Relaxed structures from a DFT study of interstitial O at the Ga core of the Frank partial of vacancy type in GaAs (F-43m)

They can include metastable forms and reference structures, such as a clean host or a free molecule. Learned potentials proposed many of the starting structures, and made any amorphous part.

The defect in the dipole's cell (As308Ga308O, charge -2), relaxed in r2SCAN:
617
Lattice="21.3215 -21.2769 -1.8854 20.0624 21.2769 1.9412 0 0 16.0337" pbc="T T T"
Ga 26.285 -11.028 0.029
As 26.29 -8.573 0.035
Ga 28.537 -7.59 0.012
As 33.082 -7.503 0.04
Ga 7.86 -6.632 0.044
As 28.48 -5.185 0.049
Ga 24.025 -4.512 0.046
As 7.91 -4.162 0.032
As 35.268 -3.752 0.044
Ga 10.274 -3.61 -0.032
Ga 3.346 -2.952 0.03
Ga 26.498 -1.239 0.039
As 3.494 -0.467 0.042
As 19.097 -18.341 0.089
Ga 21.481 -17.577 0.093
As 21.577 -15.114 0.072
Ga 23.933 -14.332 0.06
Ga 16.94 -14.093 0.076
As 23.966 -11.869 0.05
As 17 -11.627 0.07
Ga 19.345 -10.94 0.065
Ga 12.424 -10.395 0.078
As 19.383 -8.49 0.063
As 12.442 -7.939 0.09
Ga 21.707 -7.74 0.053
Ga 14.812 -7.384 0.059
Ga 35.267 -6.276 0.056
As 21.721 -5.295 0.054
As 14.846 -4.953 0.06
Ga 17.194 -4.325 0.065
Ga 30.556 -3.938 0.063
Ga 37.619 -2.854 0.056
As 24.177 -2.082 0.052
As 17.253 -1.908 0.085
Ga 19.574 -1.175 0.06
Ga 12.701 -0.592 0.093
As 37.716 -0.355 0.057
As 30.524 0.636 0.109
Ga 14.959 2.112 0.215
As 12.602 1.738 0.869
Ga 9.472 7.57 1.786
As 7.355 6.187 1.938
As 14.096 7.643 1.925
As 9.53 10.023 1.873
As 16.307 11.019 1.95
Ga 11.697 11.306 1.922
Ga 27.455 -14.283 2.035
As 27.471 -11.784 2.04
Ga 29.686 -10.619 2.012
As 29.759 -8.163 2.031
Ga 25.144 -7.761 2.044
Ga 31.908 -6.808 2.042
As 4.5 -3.829 2.032
Ga 6.888 -3.159 2.034
Ga 34.045 -2.953 2.042
Ga 23.008 -1.254 2.039
As 7.17 -0.646 2.023
As 34.058 -0.302 2.036
Ga 4.809 0.323 2.021
As 22.995 1.177 2.046
Ga 25.315 1.938 2.042
As 4.964 2.824 2.01
As 32.158 3.525 2.02
Ga 7.371 3.614 2.017
Ga 34.54 4.041 2.023
As 25.308 4.352 2.025
As 18.541 4.521 2.042
Ga 27.654 4.93 2.017
Ga 20.831 5.3 2.024
As 34.649 6.532 2.01
As 27.721 7.368 2.009
As 20.846 7.741 1.992
Ga 30.099 7.876 2.008
Ga 23.162 8.479 1.995
Ga 16.339 8.578 1.963
As 30.117 10.335 2.002
As 23.185 10.925 1.982
Ga 25.524 11.61 1.991
Ga 18.611 11.864 1.964
As 25.558 14.059 1.979
As 18.633 14.321 1.954
Ga 20.971 15.105 1.966
As 21.039 17.566 1.958
As 22.674 -18.404 2.102
Ga 17.926 -17.494 2.094
As 25.113 -15.143 2.067
As 18.054 -15.012 2.08
Ga 20.413 -14.277 2.078
As 20.473 -11.814 2.068
As 13.539 -11.333 2.071
Ga 22.808 -11.042 2.057
Ga 15.891 -10.714 2.074
As 22.835 -8.587 2.056
As 15.918 -8.263 2.074
As 8.952 -7.556 2.055
Ga 18.266 -7.62 2.067
Ga 11.303 -6.957 2.064
As 25.133 -5.317 2.055
As 18.293 -5.184 2.07
As 11.319 -4.473 2.069
Ga 20.61 -4.45 2.058
Ga 27.387 -4.378 2.074
As 31.896 -4.316 2.058
Ga 13.729 -4.112 2.065
As 20.692 -2.014 2.055
As 27.628 -1.964 2.141
As 13.703 -1.717 2.071
Ga 16.081 -1.078 2.072
Ga 38.952 0.453 2.053
Ga 31.882 1.052 2.069
As 16.259 1.312 2.09
Ga 18.528 2.091 2.058
Ga 13.998 5.251 2.127
As 11.572 4.741 2.534
As 12.747 1.498 3.385
As 10.848 6.877 3.661
Ga 29.515 -1.699 3.859
Ga 12.903 8.26 3.911
As 12.9 10.686 3.933
As 15.15 14.238 3.945
As 17.498 17.596 3.946
Ga 26.273 -11.032 4.046
As 26.282 -8.576 4.049
As 12.441 -7.933 4.044
Ga 28.52 -7.579 4.032
As 33.081 -7.489 4.049
Ga 30.563 -3.848 4.049
As 35.281 -3.743 4.048
Ga 3.348 -2.955 4.029
Ga 19.545 -1.167 4.042
As 3.501 -0.471 4.001
Ga 1.16 0.399 3.997
As 30.529 0.491 4.038
Ga 35.348 0.505 4.031
Ga 21.864 2.016 4.046
Ga 15.046 2.104 4.027
As 8.553 2.618 4.045
As 35.61 3.044 4.032
Ga 3.742 3.656 3.995
As 28.729 4.103 4.042
As 21.917 4.453 4.035
Ga 31.117 4.48 4.042
Ga 24.228 5.189 4.04
Ga 17.437 5.341 4.046
As 31.198 6.944 4.021
Ga 33.564 7.48 4.018
As 24.271 7.622 4.001
As 17.441 7.774 3.987
Ga 26.61 8.278 3.99
Ga 19.737 8.583 3.998
As 26.637 10.715 3.989
As 19.748 11.033 3.975
Ga 29.01 11.26 4.001
Ga 15.132 11.762 3.955
Ga 22.073 11.797 3.983
As 22.116 14.255 3.972
Ga 24.468 14.974 3.983
Ga 17.462 15.127 3.957
Ga 19.864 18.399 3.957
As 19.971 20.877 3.951
As 19.101 -18.344 4.102
Ga 21.485 -17.582 4.107
As 21.574 -15.118 4.085
Ga 23.93 -14.337 4.075
Ga 16.93 -14.111 4.082
As 23.958 -11.874 4.063
As 16.991 -11.644 4.075
Ga 19.337 -10.952 4.073
Ga 12.428 -10.389 4.06
As 19.371 -8.504 4.07
Ga 21.694 -7.756 4.062
Ga 14.806 -7.369 4.084
Ga 7.852 -6.627 4.059
Ga 35.275 -6.271 4.057
As 21.696 -5.315 4.065
As 28.515 -5.189 4.053
As 14.831 -4.932 4.092
Ga 23.994 -4.538 4.06
Ga 17.183 -4.326 4.073
As 7.895 -4.154 4.063
Ga 37.633 -2.853 4.062
As 24.033 -2.109 4.083
As 17.233 -1.908 4.059
Ga 26.31 -1.293 4.079
Ga 12.708 -0.786 4.133
As 37.707 -0.356 4.053
Ga 8.245 0.118 4.147
As 26.378 1.108 4.06
As 19.561 1.264 4.088
As 15.175 4.495 4.087
Ga 10.264 -3.635 4.176
Ga 11.029 3.091 4.249
As 10.35 -1.217 4.815
Ga 28.596 1.803 4.8
Ga 9.557 7.328 5.785
As 9.597 9.871 5.83
As 7.344 6.15 5.901
As 14 7.505 5.942
Ga 11.692 11.298 5.93
Ga 27.489 -14.306 6.048
As 27.486 -11.803 6.036
Ga 29.719 -10.67 5.957
As 29.779 -8.2 6.003
Ga 31.897 -6.781 6.038
Ga 27.418 -4.356 6.046
As 31.892 -4.275 6.045
As 4.465 -3.844 6.042
As 27.747 -1.938 6.048
As 34.124 -0.347 6.049
Ga 4.664 0.343 6.03
Ga 31.909 0.834 6.04
Ga 25.222 1.906 6.04
As 4.947 2.825 5.999
As 32.139 3.395 6.03
Ga 7.371 3.605 6.017
Ga 34.509 4.01 6.035
As 25.336 4.339 6.029
Ga 27.671 5.048 6.026
Ga 20.815 5.289 6.042
As 34.636 6.505 6.026
As 27.705 7.452 6.012
As 20.858 7.733 5.998
Ga 30.099 7.891 6.015
Ga 16.253 8.507 5.982
Ga 23.171 8.479 6.003
As 30.123 10.346 6.007
As 23.187 10.923 5.99
As 16.286 10.97 5.964
Ga 25.529 11.59 5.997
Ga 18.592 11.84 5.976
As 25.557 14.045 5.99
As 18.626 14.304 5.964
Ga 20.966 15.096 5.973
As 21.039 17.56 5.962
As 22.685 -18.404 6.115
Ga 17.923 -17.493 6.102
As 25.131 -15.145 6.076
As 18.051 -15.01 6.091
Ga 20.409 -14.276 6.086
As 20.471 -11.812 6.077
As 13.526 -11.315 6.077
Ga 22.806 -11.038 6.067
Ga 15.887 -10.731 6.079
As 22.837 -8.582 6.064
As 15.914 -8.286 6.076
Ga 25.147 -7.749 6.052
As 8.966 -7.563 6.06
Ga 18.258 -7.63 6.075
Ga 11.352 -7.086 6.076
As 25.153 -5.304 6.054
As 18.275 -5.197 6.077
As 11.405 -4.658 6.083
Ga 20.586 -4.462 6.065
Ga 13.742 -4.009 6.1
Ga 6.831 -3.16 6.064
Ga 34.068 -2.962 6.054
As 20.6 -2.027 6.067
As 13.854 -1.565 6.142
Ga 22.895 -1.257 6.055
Ga 16.206 -1.037 6.087
As 6.922 -0.63 6.084
Ga 38.952 0.45 6.059
As 22.932 1.171 6.051
As 16.06 1.365 6.134
Ga 18.394 2.104 6.08
As 18.513 4.531 6.07
Ga 13.904 5.06 6.076
As 12.107 3.423 6.386
As 10.381 -1.181 7.342
Ga 28.596 1.804 7.276
As 10.702 6.858 7.842
Ga 12.836 8.186 7.936
As 12.881 10.642 7.935
Ga 26.285 -11.033 8.044
As 26.291 -8.579 8.047
Ga 28.544 -7.612 8.019
As 33.076 -7.477 8.041
As 28.53 -5.212 8.023
Ga 23.99 -4.535 8.047
As 7.911 -4.162 8.049
Ga 30.566 -3.852 8.043
Ga 10.275 -3.61 7.985
Ga 3.348 -2.952 8.047
As 24.029 -2.106 8.027
Ga 26.305 -1.288 8.008
Ga 8.332 0.214 7.963
Ga 1.158 0.4 8.034
As 30.527 0.49 8.04
As 26.378 1.112 8.021
As 8.581 2.826 8.045
As 35.61 3.041 8.039
Ga 3.761 3.656 8.005
As 28.728 4.108 8.015
As 21.925 4.451 8.043
Ga 31.117 4.481 8.014
Ga 24.233 5.187 8.019
As 31.197 6.944 8.014
Ga 33.559 7.492 8.025
As 24.269 7.621 8.014
As 17.451 7.772 7.982
Ga 26.609 8.275 8.031
Ga 19.745 8.58 7.993
As 26.634 10.711 8.011
As 19.75 11.028 7.981
Ga 29.004 11.257 8.009
Ga 15.112 11.749 7.957
Ga 22.073 11.792 7.991
As 15.144 14.236 7.952
As 22.109 14.248 7.981
Ga 24.456 14.963 7.987
Ga 17.461 15.125 7.964
As 17.503 17.597 7.956
Ga 19.873 18.402 7.965
As 19.992 20.881 7.956
As 19.096 -18.341 8.11
Ga 21.48 -17.578 8.111
As 21.576 -15.115 8.089
Ga 23.932 -14.333 8.076
Ga 16.938 -14.096 8.095
As 23.965 -11.871 8.066
As 16.996 -11.631 8.087
Ga 19.34 -10.946 8.082
Ga 12.423 -10.397 8.094
As 19.372 -8.498 8.079
As 12.44 -7.941 8.106
Ga 21.694 -7.753 8.068
Ga 14.809 -7.387 8.076
Ga 7.86 -6.632 8.06
Ga 35.273 -6.27 8.068
As 21.693 -5.312 8.066
As 14.841 -4.956 8.079
Ga 17.188 -4.328 8.086
As 35.281 -3.743 8.068
Ga 37.633 -2.855 8.073
As 17.235 -1.91 8.113
Ga 19.547 -1.172 8.099
Ga 12.704 -0.594 8.113
As 3.496 -0.467 8.058
As 37.709 -0.357 8.066
Ga 35.349 0.503 8.068
As 19.567 1.258 8.057
Ga 21.868 2.014 8.06
As 15.119 4.508 8.118
Ga 17.394 5.342 8.08
Ga 29.514 -1.702 8.212
Ga 14.962 2.107 8.235
Ga 10.729 4.356 8.157
As 12.604 1.736 8.889
Ga 9.473 7.567 9.805
As 27.63 -1.965 9.936
As 14.1 7.637 9.938
As 9.532 10.021 9.894
Ga 11.691 11.319 9.925
Ga 29.686 -10.619 10.033
As 29.76 -8.163 10.047
As 25.133 -5.317 10.045
Ga 27.387 -4.378 9.993
As 31.897 -4.318 10.038
As 4.5 -3.83 10.05
As 7.17 -0.646 10.04
Ga 4.809 0.323 10.038
Ga 31.882 1.051 10.007
Ga 25.315 1.938 10.041
As 4.964 2.823 10.027
As 32.157 3.525 10.039
Ga 7.371 3.613 10.034
Ga 34.539 4.039 10.041
As 25.308 4.352 10.039
Ga 27.653 4.929 10.041
Ga 20.831 5.3 10.046
As 7.355 6.187 9.956
As 34.647 6.529 10.032
As 27.721 7.367 10.018
As 20.847 7.741 10.011
Ga 30.099 7.875 10.024
Ga 23.162 8.479 10.015
Ga 16.341 8.576 9.979
As 30.116 10.334 10.013
As 23.186 10.925 10
As 16.31 11.017 9.966
Ga 25.525 11.609 10.004
Ga 18.613 11.863 9.981
As 25.558 14.058 9.994
As 18.636 14.32 9.972
Ga 20.974 15.105 9.983
As 21.041 17.565 9.976
As 22.672 -18.404 10.12
Ga 17.916 -17.489 10.113
As 25.113 -15.143 10.084
As 18.056 -15.007 10.099
Ga 20.414 -14.275 10.095
Ga 27.454 -14.283 10.052
As 20.475 -11.811 10.085
As 27.47 -11.784 10.057
As 13.545 -11.32 10.087
Ga 22.809 -11.04 10.073
Ga 15.897 -10.706 10.091
As 22.836 -8.586 10.068
As 15.922 -8.256 10.092
Ga 25.145 -7.76 10.052
As 8.953 -7.557 10.071
Ga 18.27 -7.616 10.085
Ga 11.304 -6.956 10.081
Ga 31.908 -6.809 10.054
As 18.295 -5.18 10.09
As 11.319 -4.472 10.087
Ga 20.611 -4.448 10.079
Ga 13.73 -4.112 10.085
Ga 6.889 -3.16 10.051
Ga 34.046 -2.954 10.069
As 20.693 -2.013 10.086
As 13.704 -1.718 10.096
Ga 23.009 -1.253 10.075
Ga 16.083 -1.079 10.107
As 34.058 -0.303 10.062
Ga 38.951 0.452 10.067
As 22.996 1.178 10.061
As 16.26 1.311 10.113
Ga 18.529 2.09 10.083
As 18.542 4.521 10.063
Ga 13.999 5.247 10.143
As 11.572 4.739 10.55
As 12.747 1.498 11.404
As 10.849 6.875 11.679
Ga 12.902 8.261 11.917
As 12.899 10.687 11.933
Ga 28.514 -7.556 12.039
As 28.464 -5.16 12.026
Ga 30.553 -3.938 12.028
Ga 3.347 -2.955 12.046
Ga 26.504 -1.246 12.046
As 3.498 -0.471 12.017
Ga 1.157 0.399 12.013
As 30.528 0.638 11.97
Ga 15.046 2.106 12.047
Ga 3.74 3.656 12.013
As 31.204 6.964 12.03
Ga 33.569 7.496 12.041
As 24.274 7.619 12.018
As 17.441 7.775 12.005
Ga 26.612 8.282 12.002
Ga 19.738 8.584 12.016
As 26.638 10.718 12.002
As 19.748 11.033 11.993
Ga 29.012 11.26 12.016
Ga 15.132 11.762 11.967
Ga 22.074 11.797 12.001
As 15.149 14.238 11.959
As 22.117 14.255 11.991
Ga 24.469 14.973 12
Ga 17.462 15.127 11.973
As 17.498 17.596 11.968
Ga 19.864 18.399 11.975
As 19.971 20.877 11.963
As 19.097 -18.341 12.119
Ga 21.48 -17.581 12.124
As 21.575 -15.116 12.102
Ga 23.93 -14.335 12.092
Ga 16.939 -14.091 12.099
As 23.959 -11.871 12.08
As 17.004 -11.626 12.092
Ga 26.273 -11.027 12.062
Ga 19.348 -10.937 12.089
Ga 12.433 -10.379 12.077
As 26.282 -8.569 12.061
As 19.386 -8.488 12.087
As 12.446 -7.924 12.062
Ga 21.71 -7.74 12.076
As 33.086 -7.516 12.051
Ga 14.812 -7.362 12.102
Ga 7.853 -6.629 12.076
Ga 35.268 -6.278 12.07
As 21.726 -5.295 12.078
As 14.838 -4.926 12.112
Ga 24.03 -4.513 12.062
Ga 17.192 -4.321 12.096
As 7.895 -4.156 12.08
As 35.268 -3.753 12.072
Ga 37.619 -2.853 12.079
As 24.179 -2.083 12.058
As 17.254 -1.904 12.089
Ga 19.574 -1.169 12.083
As 37.714 -0.354 12.063
Ga 35.364 0.524 12.054
As 26.408 1.144 12.058
As 19.57 1.263 12.111
Ga 21.875 2.012 12.068
As 8.552 2.618 12.062
As 35.601 3.062 12.06
As 28.752 4.16 12.066
As 21.921 4.45 12.055
As 15.175 4.497 12.105
Ga 31.156 4.502 12.11
Ga 24.232 5.184 12.059
Ga 17.436 5.343 12.064
Ga 10.264 -3.635 12.193
Ga 12.706 -0.786 12.153
Ga 8.243 0.118 12.165
Ga 11.028 3.091 12.266
Ga 30.127 -1.659 12.544
As 10.348 -1.217 12.833
Ga 28.607 1.867 12.814
Ga 9.556 7.331 13.804
As 7.343 6.151 13.918
As 9.594 9.872 13.85
Ga 11.696 11.284 13.934
Ga 29.708 -10.657 13.975
As 29.762 -8.189 14.02
Ga 4.661 0.343 14.047
As 4.946 2.826 14.016
As 32.133 3.361 14.047
Ga 7.371 3.606 14.034
As 25.35 4.337 14.046
Ga 27.674 5.083 14.042
As 34.652 6.532 14.043
As 13.996 7.513 13.954
As 27.709 7.481 14.029
As 20.86 7.733 14.016
Ga 30.108 7.901 14.032
Ga 16.251 8.51 13.998
Ga 23.174 8.477 14.021
As 30.127 10.355 14.024
As 23.188 10.922 14.007
As 16.282 10.973 13.979
Ga 25.53 11.589 14.014
Ga 18.589 11.842 13.992
As 25.557 14.044 14.007
As 18.623 14.305 13.982
Ga 20.964 15.097 13.99
As 21.037 17.561 13.98
As 22.684 -18.403 14.131
Ga 17.914 -17.487 14.117
As 25.131 -15.144 14.092
As 18.055 -15.004 14.106
Ga 20.412 -14.271 14.103
Ga 27.488 -14.304 14.065
As 20.476 -11.806 14.094
As 27.483 -11.8 14.054
As 13.536 -11.298 14.095
Ga 22.81 -11.032 14.084
Ga 15.897 -10.717 14.096
As 22.843 -8.575 14.081
As 15.926 -8.273 14.094
Ga 25.152 -7.744 14.069
As 8.967 -7.563 14.079
Ga 18.272 -7.618 14.092
Ga 11.353 -7.084 14.094
Ga 31.911 -6.841 14.055
As 25.157 -5.296 14.071
As 18.298 -5.185 14.094
As 11.406 -4.656 14.101
Ga 20.615 -4.451 14.083
Ga 27.419 -4.354 14.064
As 31.881 -4.402 14.062
Ga 13.743 -4.007 14.118
As 4.464 -3.845 14.059
Ga 6.83 -3.16 14.081
Ga 34.017 -2.977 14.071
As 20.698 -2.019 14.085
As 27.777 -1.945 14.064
O 31.248 -1.433 14.058
Ga 23.033 -1.269 14.072
Ga 16.207 -1.035 14.105
As 6.92 -0.63 14.101
As 34.203 -0.361 14.067
Ga 31.855 0.47 14.059
Ga 38.951 0.451 14.076
As 22.957 1.163 14.068
Ga 25.242 1.898 14.056
Ga 18.397 2.106 14.097
Ga 34.456 4.044 14.051
As 18.513 4.533 14.087
Ga 13.901 5.067 14.09
Ga 20.817 5.288 14.06
As 13.855 -1.563 14.159
As 16.062 1.367 14.152
As 12.107 3.427 14.401
Ga 28.607 1.87 15.294
As 10.378 -1.18 15.359
Ga 30.117 -1.663 15.565
As 10.702 6.858 15.859
Ga 8.33 0.215 15.98
As 35.601 3.061 16.044
Ga 3.76 3.657 16.022
As 28.751 4.168 16.024
Ga 31.156 4.504 15.98
Ga 24.237 5.182 16.033
As 31.205 6.967 16.039
Ga 33.565 7.512 16.036
As 24.272 7.618 16.031
As 17.449 7.776 15.998
Ga 12.835 8.189 15.953
Ga 19.743 8.581 16.008
As 12.878 10.644 15.953
As 26.634 10.715 16.032
As 19.748 11.03 15.997
Ga 29.006 11.258 16.028
Ga 15.108 11.75 15.974
Ga 22.072 11.792 16.007
As 15.138 14.235 15.969
As 22.107 14.248 15.997
Ga 24.455 14.962 16.005
Ga 17.454 15.127 15.981
As 17.495 17.6 15.973
Ga 19.866 18.403 15.982
As 19.991 20.882 15.973
Ga 1.155 0.4 16.052
Ga 35.366 0.523 16.079
As 26.409 1.15 16.056
As 19.576 1.257 16.069
Ga 21.879 2.009 16.072
As 8.581 2.826 16.062
As 21.929 4.447 16.057
As 15.115 4.515 16.134
Ga 17.391 5.345 16.095
Ga 26.61 8.28 16.053
Ga 10.73 4.357 16.175
